Compound  Case  Theory  Mass-weighted displacement ΔQ between the charge states (-2/-3) [amu^½ Å]  Largest displacement of an atom between the charge states (-2/-3) [Å]
4H-CSi  As replacing Si paired with a Si monovacancy, on the hexagonal site of Si and the quasi-cubic site of Si, net spin 1 μB at charge -2 and 0 μB at charge -3, in a metastable form at charge -2  DFT-r2SCAN  0.67  0.06